DFT results

Q: What does r2SCAN+rVV10 give for the AsCl3 adsorption complex on clean Cu(111) (coverage 1.14 per nm², intact) (remark: at best metastable, as a reacted form is lower in r2SCAN+rVV10)?
A: The minimum Cl-Cu distance between adsorbate Cl and surface Cu is 2.49 Å, the minimum As-Cu distance between adsorbate As and surface Cu is 2.32 Å and the largest Δd(As-Cl) on adsorption is 0.146 Å.